Q: What does LDA give for ε-molybdenum trioxide (+0.75% [001] uniaxial strain)?
A: The calculated band-gap energy is 1.91 eV.
When unstrained MoO3 (Pnma) is measured, the optical gap is 3.05 eV.

Q: What does PET-MAD-S 1.6 (machine-learned potential) give for LiVOsSn in F-43m?
A: The longitudinal sound speed in the polycrystalline material is 4.458 km s⁻¹, the polycrystalline shear wave velocity is 1.738 km s⁻¹ and the Θ_D (elastic) is 238.6 K.

Q: What does r2SCAN give for Tl2CdF4 in I4/mmm?
A: The ρ_calc is 7.478 g/cm3, the nearest-neighbor distance averaged over all atoms is 2.319 Å, the cell length a is 4.402 Å, the c is 13.69 Å and the average nearest-neighbor distance at the 6-coordinate Cd site is 2.208 Å.

Task: estimate the LDA result for RbAuSe in Cmcm.
Answer: effective mass of electrons 0.32 m_0